DFT results

DFT-r2SCAN predicts that Sr3SiO5 (No. 130) has an E_f of -3.22 eV/atom.